Simulation summary

At the HSE06 level, a (0 1 0)-oriented surface of MgSbSe2I [C2/m] (8.1 Å film) shows a computed band gap of 2.34 eV.